We ran DFT-HSE06 on the O interstitial at the SiO2/Si0.5Ge0.5(001) interface (Si0.5Ge0.5 strained to Si) (3.7 Å inward from interface 2 in amorphous SiO2, bonded to 1 O + 1 Si at q = 0 and to 2 Si at q = -2) (remark: one site in one model; one charge is only metastable; its depth differs with its charge; this method missed its lab check) and found that its 0/-1 CTL relative to the Si0.5Ge0.5 VBM is -0.40 eV, its E_C − E_t (0/-1, Si0.5Ge0.5) is 1.14 eV, its thermodynamic transition level ε(0/-1) relative to the valence band maximum of amorphous SiO2 is 4.05 eV and its trap level (0/-1) below E_C of a-SiO2 is 3.42 eV.